{"formula": "Hf4Se(100) slab", "sg": "I-42d", "case": "slab thickness = 16.5 Å", "xc": "BEEF-vdW", "remark": "doubtful: it includes the strain energy of another functional's geometry", "surface energy [J/m2]": 1.61}
{"formula": "SnCo2Zr2(100) slab", "sg": "Cmmm", "case": "slab thickness = 7.7 Å", "xc": "WC", "remark": "doubtful: it includes the strain energy of another functional's geometry", "surface energy [J/m2]": 1.91}
{"formula": "gamma-CuTi-type AgTi(101) slab", "case": "slab thickness = 10.8 Å", "xc": "rMS-RPBEl", "remark": "doubtful: it includes the strain energy of another functional's geometry", "surface energy [J/m2]": 1.71}
{"formula": "FeCuCa2O3Se(100) slab", "sg": "P4/nmm", "case": "slab thickness = 7.6 Å", "xc": "DFT-HSE06", "remark": "doubtful: it includes the strain energy of another functional's geometry", "surface energy [J/m2]": 0.78}
{"formula": "Pb3SeTe2(100) slab", "sg": "Pmmn", "case": "slab thickness = 8.9 Å", "xc": "PET-OMat-S (machine-learned potential)", "surface energy [J/m2]": 0.20}
{"formula": "ordered GaP0.8As0.2(100) slab", "sg": "I-4m2", "case": "slab thickness = 7.8 Å", "xc": "DFT-HSE06", "surface energy [J/m2]": 0.80}
{"formula": "Ba4SbBiO(100) slab", "sg": "I4mm", "case": "slab thickness = 5.2 Å", "xc": "r2SCAN+D4", "surface energy [J/m2]": 0.49}
{"formula": "VTi4N4(001) slab", "sg": "I4/m", "case": "slab thickness = 8.4 Å", "xc": "DFT (LDA)", "remark": "doubtful: it includes the strain energy of another functional's geometry", "surface energy [J/m2]": 1.92}
{"formula": "Ag2Au8Cr(001) slab", "sg": "P-1", "case": "slab thickness = 7.6 Å", "xc": "DFT-r2SCAN", "remark": "not the ground state", "surface energy [J/m2]": 1.12}
{"formula": "AlAu8Pd2(100) slab", "sg": "C2/m", "case": "slab thickness = 13.8 Å", "xc": "DFT-PBEsol", "surface energy [J/m2]": 1.45}
{"formula": "Al3Pt2(11-20) slab", "sg": "P-3m1", "case": "slab thickness = 8.4 Å", "xc": "MEAM (force field)", "surface energy [J/m2]": 1.14}
{"formula": "AcGaF6", "sg": "R-3m", "case": "(11-20) surface, 3.6 Å film", "xc": "GAM", "remark": "doubtful: it includes the strain energy of another functional's geometry", "surface energy [J/m2]": 0.37}
{"formula": "AlAgPdHf(110) slab", "sg": "F-43m", "case": "slab thickness = 9.1 Å", "xc": "DFT-HSE06", "remark": "doubtful: it includes the strain energy of another functional's geometry", "surface energy [J/m2]": 1.41}
{"formula": "antiferroelectric NaCN(001) slab", "case": "slab thickness = 14.6 Å", "xc": "DFT (LDA)", "remark": "doubtful: it includes the strain energy of another functional's geometry", "surface energy [J/m2]": 0.60}
{"formula": "AlBi2ScO6(010) slab", "sg": "P2_1/c", "case": "slab thickness = 11.2 Å", "xc": "DFT-PBEsol", "surface energy [J/m2]": 0.98}
{"formula": "InCuAu(001) slab", "sg": "I4/mmm", "case": "slab thickness = 6.8 Å", "xc": "vdW-DF-cx", "remark": "doubtful: it includes the strain energy of another functional's geometry", "surface energy [J/m2]": 1.07}